| Compound | Space group | Case | Method | Remark | Result |
|---|---|---|---|---|---|
| ordered In0.2Ga0.8As | Cm | - | DFT-PBEsol | - | calculated energy gap between occupied and unoccupied states 0.000 eV |
| BiAgBa | P63/mmc | Cs_Ba, 1-in-8 replacement | DFT-PBEsol | - | calculated energy gap between occupied and unoccupied states 0.000 eV |
| ZrHf3S5Se3 | P3m1 | v_S^0 (site 5 of 5), periodic cell with 36 atoms | rVV10 | doubtful: the moment doesn't fit the electron count, so bands are partly filled on this k-mesh | calculated energy gap between occupied and unoccupied states 0.000 eV |
| RuSn | Pm-3m | neutral H interstitial, 32-atom cell | r2SCAN0 | doubtful: the moment doesn't fit the electron count, so bands are partly filled on this k-mesh | calculated energy gap between occupied and unoccupied states 0.000 eV; net spin magnetic moment per cell 1.5 μ_B; maximum spin magnetic moment on a single atom 0.252 μ_B |
| chalcopyrite SnZnAs2 | - | Au_Sn, 25% Au doping | DFT-HSE06 | - | calculated energy gap between occupied and unoccupied states 0.000 eV |
| TlIO3 | R3m | v_I^0, periodic cell with 45 atoms | DFT-HSE06 | - | calculated energy gap between occupied and unoccupied states 2.103 eV; net spin magnetic moment per cell 1 μ_B; maximum spin magnetic moment on a single atom 0.354 μ_B |
| Ga2In5P3As4 | Cm | v_In^0 (site 3 of 5), periodic cell with 42 atoms | r2SCANh | - | calculated energy gap between occupied and unoccupied states 0.000 eV; net spin magnetic moment per cell 1 μ_B; maximum spin magnetic moment on a single atom 0.167 μ_B |
| beta-cristobalite SiO2 | I-42d | Ir_Si, 1-in-16 replacement | HISS | - | calculated energy gap between occupied and unoccupied states 3.779 eV; net spin magnetic moment per cell 3 μ_B; maximum spin magnetic moment on a single atom 1.578 μ_B |
| BiBa3NaO6 | R-3c | F_O, 1-in-24 replacement | DFT-PBEsol | - | calculated energy gap between occupied and unoccupied states 0.242 eV |
| In4Ca2O7N | P1 | two widely spaced dopants | PBE0 | - | calculated energy gap between occupied and unoccupied states 2.376 eV; net spin magnetic moment per cell 2 μ_B; maximum spin magnetic moment on a single atom 0.703 μ_B |
| AlCr | Fd-3m | Mn_Cr, 1-in-16 replacement | DSH | - | calculated energy gap between occupied and unoccupied states 0.000 eV |
| CrLi2Cl4 | C2/c | - | DD-RSH-CAM | not the ground state | calculated energy gap between occupied and unoccupied states 6.473 eV; maximum spin magnetic moment on a single atom 3.672 μ_B |